Computed values

TiCrAlC (P-3m1)
functional: PBE
lattice parameter a: 2.962 angstrom
unit-cell edge length c: 13.12 angstrom
volumetric mass density: 4.626 g/cm³
average distance from each atom to its closest neighbor: 2.193 angstrom
shortest interatomic distance: 1.990 angstrom

K₂AgAuO₄ (P-1, #2)
functional: PBEsol
remark: doubtful: the gap is so narrow that the bands may be inverted
conduction-band effective mass: 0.72 m₀